{"compound": "Co substituting for Si at the (011) twin boundary in C54 TiSi2", "system": "substituting for Si 2.0 Å from the boundary plane, one solute atom per 1.13 nm², with a the shortest axis and c the longest", "method": "DFT-r2SCAN", "remark": "not checked against measurements", "segregation energy from substitutional solution in the TiSi2 bulk (negative when the solute is bound) [eV]": -0.28}